Calculated properties

compound	symmetry	system	theory	result
Na3GaS3	P21/c	(10-2) surface, ending in Na over Na and 2 S	r2SCAN	change in distance of the outermost Na atoms from the slab midplane on relaxation -0.21 angstrom
hexagonal La2O3	P-3m1	(0001) surface, ending in O over La	r2SCAN	change in distance of the outermost O atoms from the slab midplane on relaxation -0.06 angstrom
monoclinic BaVO2(AsO4)	#14	(011) facet, O termination above O and BaAs	r2SCAN	change in distance of the outermost O atoms from the slab midplane on relaxation -0.36 angstrom
beta-calcium tetraborate(110) slab	-	BO termination above 2 O	r2SCAN	change in distance of the outermost B atoms from the slab midplane on relaxation 0.04 angstrom; change in distance of the outermost O atoms from the slab midplane on relaxation -0.24 angstrom
Zn2BeO3	Imm2	(110) surface, ending in half a plane of O over Zn	r2SCAN	change in distance of the outermost O atoms from the slab midplane on relaxation -0.09 angstrom
tetragonal Sc4CSb2(103) slab	#139	half a plane of Sc termination above Sc and Sb	r2SCAN	change in distance of the outermost Sc atoms from the slab midplane on relaxation -0.14 angstrom
BiCuSe2	Pnma	(001) surface, ending in Se over Cu	r2SCAN+rVV10	change in distance of the outermost Se atoms from the slab midplane on relaxation 0.15 angstrom
rock-salt ScP	Fm-3m	(100) surface, ending in ScP over ScP	r2SCAN	change in distance of the outermost Sc atoms from the slab midplane on relaxation -0.10 angstrom; change in distance of the outermost P atoms from the slab midplane on relaxation 0.07 angstrom